Simulation summary

Formula	Space group	System	Functional	Remark	Result	experimental value
β-silicon nitride	P6_3/m	temperature: 300, grain: 20	Boltzmann equation in r2SCAN	-	mean lattice thermal conductivity at 300 K by the Boltzmann equation in r2SCAN 194.34 W/(m K); lattice thermal conductivity in its worst direction at 300 K by the Boltzmann equation in r2SCAN 132.45 W/(m K); ratio of the best direction's lattice thermal conductivity to the worst's at 300 K by the Boltzmann equation in r2SCAN 2.40; mean width of the phonons, as a share of their frequency, at 300 K by the Boltzmann equation in r2SCAN 0.18 %; share of the lattice thermal conductivity that is tunnelling between modes at 300 K by the Boltzmann equation in r2SCAN 0.09 %; mean lattice thermal conductivity in r2SCAN at 300 K in grains of 20 nm 24.3 W/(m K)	thermal conductivity = 30 W/(m K) (ceramic, hot-pressed with sintering aids)
Li3TaTe4	P-43m	temperature: 300	Boltzmann equation in r2SCAN	-	mean lattice thermal conductivity at 300 K by the Boltzmann equation in r2SCAN 1.04 W/(m K); lattice thermal conductivity in its worst direction at 300 K by the Boltzmann equation in r2SCAN 1.04 W/(m K); ratio of the best direction's lattice thermal conductivity to the worst's at 300 K by the Boltzmann equation in r2SCAN 1.00; mean width of the phonons, as a share of their frequency, in r2SCAN at 300 K 4.3 %; share of the lattice thermal conductivity that is tunnelling between modes at 300 K by the Boltzmann equation in r2SCAN 7.21 %	-
WMoTe4	Pmma	temperature: 300	Boltzmann equation in r2SCAN+rVV10	-	mean lattice thermal conductivity at 300 K by the Boltzmann equation in r2SCAN 16.20 W/(m K); lattice thermal conductivity in its worst direction at 300 K by the Boltzmann equation in r2SCAN 2.53 W/(m K); ratio of the best direction's lattice thermal conductivity to the worst's at 300 K by the Boltzmann equation in r2SCAN 9.52; mean width of the phonons, as a share of their frequency, at 300 K by the Boltzmann equation in r2SCAN 0.34 %; share of the lattice thermal conductivity that is tunnelling between modes at 300 K by the Boltzmann equation in r2SCAN 0.25 %	-
orthorhombic SnHfO4	Cmmm	temperature: 300, grain: 20	Boltzmann equation in r2SCAN	-	mean lattice thermal conductivity at 300 K by the Boltzmann equation in r2SCAN 32.90 W/(m K); lattice thermal conductivity in its worst direction at 300 K by the Boltzmann equation in r2SCAN 25.27 W/(m K); ratio of the best direction's lattice thermal conductivity to the worst's at 300 K by the Boltzmann equation in r2SCAN 1.84; mean width of the phonons, as a share of their frequency, at 300 K by the Boltzmann equation in r2SCAN 1.04 %; share of the lattice thermal conductivity that is tunnelling between modes at 300 K by the Boltzmann equation in r2SCAN 0.95 %; mean lattice thermal conductivity in r2SCAN at 300 K in grains of 20 nm 9.6 W/(m K)	-
tetragonal SnHgLi2Te4	I-42m	temperature: 300	Boltzmann equation in r2SCAN+rVV10	-	mean lattice thermal conductivity at 300 K by the Boltzmann equation in r2SCAN 1.36 W/(m K); lattice thermal conductivity in its worst direction at 300 K by the Boltzmann equation in r2SCAN 0.93 W/(m K); ratio of the best direction's lattice thermal conductivity to the worst's at 300 K by the Boltzmann equation in r2SCAN 1.68; mean width of the phonons, as a share of their frequency, at 300 K by the Boltzmann equation in r2SCAN 3.37 %; share of the lattice thermal conductivity that is tunnelling between modes at 300 K by the Boltzmann equation in r2SCAN 4.34 %	-
trigonal Sn2GeTe3	P3m1	temperature: 300	Boltzmann equation in r2SCAN+rVV10	-	mean lattice thermal conductivity at 300 K by the Boltzmann equation in r2SCAN 1.38 W/(m K); lattice thermal conductivity in its worst direction at 300 K by the Boltzmann equation in r2SCAN 1.10 W/(m K); ratio of the best direction's lattice thermal conductivity to the worst's at 300 K by the Boltzmann equation in r2SCAN 1.38; mean width of the phonons, as a share of their frequency, at 300 K by the Boltzmann equation in r2SCAN 3.44 %; share of the lattice thermal conductivity that is tunnelling between modes at 300 K by the Boltzmann equation in r2SCAN 15.53 %	-
tetragonal Mn8Cd4Se3S9	P-4m2	temperature: 300	Boltzmann equation in r2SCAN	without scattering by spins	mean lattice thermal conductivity at 300 K by the Boltzmann equation in r2SCAN 4.30 W/(m K); lattice thermal conductivity in r2SCAN at 300 K in the worst direction 2.75 W/(m K); ratio of the lattice thermal conductivity in r2SCAN at 300 K in the best direction to that in the worst 1.8	-
GdYAl2O6	Pmn21	temperature: 300	Boltzmann equation in r2SCAN	without scattering by spins	mean lattice thermal conductivity at 300 K by the Boltzmann equation in r2SCAN 8.79 W/(m K); lattice thermal conductivity in r2SCAN at 300 K in the worst direction 7.60 W/(m K); ratio of the best direction's lattice thermal conductivity to the worst's at 300 K by the Boltzmann equation in r2SCAN 1.24	-
orthorhombic Ga3GeCN3	Pmn2_1	temperature: 300	Boltzmann equation in r2SCAN	-	mean lattice thermal conductivity at 300 K by the Boltzmann equation in r2SCAN 125.51 W/(m K); lattice thermal conductivity in r2SCAN at 300 K in the worst direction 119.7 W/(m K); ratio of the best direction's lattice thermal conductivity to the worst's at 300 K by the Boltzmann equation in r2SCAN 1.10; mean width of the phonons, as a share of their frequency, at 300 K by the Boltzmann equation in r2SCAN 0.27 %; share of the lattice thermal conductivity that is tunnelling between modes at 300 K by the Boltzmann equation in r2SCAN 0.18 %	-
rhombohedral Bi3PbIn3Ni7Zr6Th	R3	temperature: 300	Boltzmann equation in r2SCAN+rVV10	-	mean lattice thermal conductivity at 300 K by the Boltzmann equation in r2SCAN 5.62 W/(m K); lattice thermal conductivity in its worst direction at 300 K by the Boltzmann equation in r2SCAN 5.57 W/(m K); ratio of the best direction's lattice thermal conductivity to the worst's at 300 K by the Boltzmann equation in r2SCAN 1.03; mean width of the phonons, as a share of their frequency, at 300 K by the Boltzmann equation in r2SCAN 0.65 %	-
rhombohedral RhYN2	R-3m	temperature: 300	Boltzmann equation in r2SCAN	-	mean lattice thermal conductivity at 300 K by the Boltzmann equation in r2SCAN 49.34 W/(m K); lattice thermal conductivity in its worst direction at 300 K by the Boltzmann equation in r2SCAN 30.17 W/(m K); ratio of the best direction's lattice thermal conductivity to the worst's at 300 K by the Boltzmann equation in r2SCAN 1.95; mean width of the phonons, as a share of their frequency, at 300 K by the Boltzmann equation in r2SCAN 0.56 %; share of the lattice thermal conductivity that is tunnelling between modes at 300 K by the Boltzmann equation in r2SCAN 0.28 %	-
orthorhombic VMnPbO5	Pbam	temperature: 300	Boltzmann equation in r2SCAN	without scattering by spins	mean lattice thermal conductivity at 300 K by the Boltzmann equation in r2SCAN 1.99 W/(m K); lattice thermal conductivity in its worst direction at 300 K by the Boltzmann equation in r2SCAN 1.66 W/(m K); ratio of the best direction's lattice thermal conductivity to the worst's at 300 K by the Boltzmann equation in r2SCAN 1.40	-